formula & symmetry & case & method & strain perpendicular to the (0001) plane [%] \\
\hline
rhombohedral ScVC2 & R-3m, rhombohedral & biaxially strained by +0.75% in the (0001) plane & DFT (PBE) & -0.500 \\
hexagonal Ti3AlC2 & P6_3/mmc, hexagonal & biaxially strained by -0.5% in the (0001) plane & DFT (PBEsol) & 0.240 \\
BiAlO3 & R3m & +1.5% biaxial strain in the (0001) plane & DFT (PBEsol) & -0.408 \\
rhombohedral Fe2CoNi2 & R-3m, rhombohedral & biaxially strained by +1.5% in the (0001) plane & DFT (PBEsol) & -0.806 \\
α-NaS & - & biaxially strained by -2% in the (0001) plane & DFT (PBE) & 0.831 \\
trigonal ZrMoCN & P-3m1, trigonal & biaxially strained by +3% in the (0001) plane & DFT (PBEsol) & -2.660 \\
rhombohedral Sb & - & biaxially strained by +1% in the (0001) plane & DFT (PBE) & -1.111 \\
rhombohedral GaAl3O6 & R3, rhombohedral & biaxially strained by -2.4% in the (0001) plane & DFT (PBE) & 1.310 \\
WS2 & P63/mmc & +1% biaxial strain in the (0001) plane & PBE+D3(BJ) & -0.311 \\
LaYAl2O6 & R32 & +0.5% biaxial strain in the (0001) plane & DFT (PBE) & -0.234 \\
hexagonal MoRu9 & P-6m2, hexagonal & biaxially strained by -0.5% in the (0001) plane & r2SCAN meta-GGA & 0.290 \\
rhombohedral Sn2Ge2SSe3 & R-3m, rhombohedral & biaxially strained by +1.6% in the (0001) plane & DFT (PBEsol) & -1.506 \\
rhombohedral In2Ga2SSe3 & R3m, rhombohedral & biaxially strained by +1.6% in the (0001) plane & PBE+D3(BJ) & -1.199 \\
trigonal Ti3Pt3Ge2Si & P3m1, trigonal & biaxially strained by +0.5% in the (0001) plane & DFT (PBE) & -0.371 \\
rhombohedral InGaZnO4 & R3m, rhombohedral & biaxially strained by -1% in the (0001) plane & DFT (PBEsol) & 0.959 \\
Zr2AlN & P63/mmc & -1% biaxial strain in the (0001) plane & DFT (PBE) & 0.756 \\
TiSn2S6 & P-3m1 & -1.6% biaxial strain in the (0001) plane & PBE+D3(BJ) & 1.066 \\
hexagonal Ge3Si & P6_3mc, hexagonal & biaxially strained by -0.8% in the (0001) plane & DFT (PBEsol) & 0.290 \\
FePtNi4 & P3m1 & +0.5% biaxial strain in the (0001) plane & DFT (PBEsol) & -0.389 \\
In5Al3N4P4 & P3m1 & +2% biaxial strain in the (0001) plane & DFT (PBE) & -1.303 \\
InVP2Br2 & P-6m2 & -0.5% biaxial strain in the (0001) plane & PBE+D3(BJ) & 0.119 \\
trigonal GaAlN2 & P3m1, trigonal & biaxially strained by -1.2% in the (0001) plane & DFT (PBE) & 0.570 \\
h-BN & P6_3/mmc, hexagonal & biaxially strained by +3% in the (0001) plane & rev-vdW-DF2 & 0.469 \\
rhombohedral TaNb3Co8 & R3m, rhombohedral & biaxially strained by -3% in the (0001) plane & DFT (PBEsol) & 2.332 \\
trigonal Hf2WMo3N6 & P3m1, trigonal & biaxially strained by -2.25% in the (0001) plane & r2SCAN meta-GGA & 1.268 \\
CeYCo6B4 & P6/mmm & +3% biaxial strain in the (0001) plane & DFT (PBEsol) & -2.896 \\
hexagonal MoNbS4 & P-6m2, hexagonal & biaxially strained by -1.2% in the (0001) plane & PBE+D3(BJ) & 0.268 \\
HfZrTiN3 & P3m1 & +3% biaxial strain in the (0001) plane & DFT (PBEsol) & -2.354 \\
trigonal CdZnO2 & P3m1, trigonal & biaxially strained by +1.5% in the (0001) plane & DFT (PBE) & -1.422 \\
Ru4Ge3Sn & R3 & +1.6% biaxial strain in the (0001) plane & DFT (PBEsol) & -1.171 \\
14H-SiC & - & biaxially strained by +1% in the (0001) plane & DFT (PBE) & -0.198 \\
rhombohedral Pb2SSe & R-3m, rhombohedral & biaxially strained by +1.5% in the (0001) plane & DFT (PBEsol) & -1.646 \\